{"formula": "KLaBaF6", "sg": "P3", "xc": "DFT-HSE06", "mean electron effective mass [electron masses]": 0.64}
{"formula": "KSeO2H", "sg": "P2_1/m", "xc": "DFT (LDA)", "remark": "doubtful", "mean electron effective mass [electron masses]": 1.26}
{"formula": "TlSrFCl2", "sg": "P2_1/m", "xc": "rVV10", "mean electron effective mass [electron masses]": 0.68}
{"formula": "CsRbAlInO4", "sg": "P2/m", "xc": "r²SCAN+D3(BJ)", "mean electron effective mass [electron masses]": 0.40}
{"formula": "RbRhSe2", "sg": "R3m", "xc": "TASK", "mean electron effective mass [electron masses]": 0.47}
{"formula": "MgCN2", "sg": "R-3m", "case": "at 4 GPa", "xc": "DFT (LDA)", "mean electron effective mass [electron masses]": 0.89}
{"formula": "SrPbO2", "sg": "Pmc2_1", "xc": "DFT (LDA)", "mean electron effective mass [electron masses]": 0.33}
{"formula": "AgCuCdGeS4", "sg": "I-4", "xc": "DFT-r2SCAN", "mean electron effective mass [electron masses]": 0.14}
{"formula": "Cd2ScIn3O8", "sg": "R-3m", "xc": "DFT-PBEsol", "mean electron effective mass [electron masses]": 0.22}
{"formula": "Cd4HgS3Se2", "sg": "Imm2", "xc": "DFT (LDA)", "mean electron effective mass [electron masses]": 0.06}
{"formula": "In4AlAs4Sb", "sg": "R3m", "xc": "MGGAC", "mean electron effective mass [electron masses]": 0.08}
{"formula": "CuGa3P2Te2", "sg": "P-4m2", "xc": "DFT-r2SCAN", "remark": "doubtful", "mean electron effective mass [electron masses]": 0.16}
{"formula": "ZnSnBr6", "sg": "R-3", "xc": "DFT-PBEsol", "mean electron effective mass [electron masses]": 0.27}
{"formula": "copper antimony ditelluride (CuSbTe2)", "sg": "Pnma", "xc": "vdW-DF2", "mean electron effective mass [electron masses]": 0.34}
{"formula": "B5P2As2Sb", "sg": "R3m", "xc": "DFT-PBEsol", "mean electron effective mass [electron masses]": 0.31}
{"formula": "SrZnC2O6", "sg": "R-3", "xc": "DFT-PBEsol", "mean electron effective mass [electron masses]": 0.96}
{"formula": "Cs3TaO2S2", "sg": "Imm2", "xc": "DFT-PBEsol", "mean electron effective mass [electron masses]": 0.55}
{"formula": "Fe4As3PTe4", "sg": "P1", "xc": "DFT-r2SCAN", "remark": "doubtful", "mean electron effective mass [electron masses]": 2.29}
{"formula": "Tl3In2Cl2Br3", "sg": "Cm", "xc": "r²SCAN+rVV10", "remark": "doubtful", "mean electron effective mass [electron masses]": 0.30}
{"formula": "AgBS2", "sg": "C2/c", "xc": "r²SCAN+D3(BJ)", "remark": "doubtful: it relaxed to a cell whose proportions differ from the given one's by over 8%", "mean electron effective mass [electron masses]": 0.63}
{"formula": "CaAgSeBr", "sg": "R-3m", "xc": "r²SCAN+D3(BJ)", "mean electron effective mass [electron masses]": 0.36}
{"formula": "RbNaLi2Te2", "sg": "P4mm", "xc": "TASK", "mean electron effective mass [electron masses]": 0.35}
{"formula": "BaSrLuAsO6", "sg": "F-43m", "xc": "AM05", "mean electron effective mass [electron masses]": 0.36}
{"formula": "BaLa2O4", "sg": "Fd-3m", "xc": "DFT-HSE06", "mean electron effective mass [electron masses]": 0.49}
{"formula": "Li4GaBr5", "sg": "I4/m", "xc": "LAK", "mean electron effective mass [electron masses]": 0.41}
{"formula": "Ag2ZnSiTe4", "sg": "I-4", "xc": "DFT-r2SCAN", "mean electron effective mass [electron masses]": 0.11}
{"formula": "BaAg2Te2", "sg": "P-3m1", "xc": "DFT-PBEsol", "mean electron effective mass [electron masses]": 0.10}
{"formula": "Na2GaAlO4", "sg": "I-4", "xc": "DFT-r2SCAN", "mean electron effective mass [electron masses]": 0.40}
{"formula": "MgLu2TiO6", "sg": "R-3", "xc": "HLE16", "remark": "doubtful", "mean electron effective mass [electron masses]": 3.73}
{"formula": "CaCdC4N4S4", "sg": "C2", "xc": "DFT-r2SCAN", "remark": "doubtful", "mean electron effective mass [electron masses]": 1.70}
{"formula": "Sc4SSeTe4", "sg": "Pm", "xc": "BEEF-vdW", "remark": "doubtful", "mean electron effective mass [electron masses]": 0.71}
{"formula": "SrCaZr2N4", "sg": "P4mm", "xc": "DFT-r2SCAN", "remark": "doubtful", "mean electron effective mass [electron masses]": 0.37}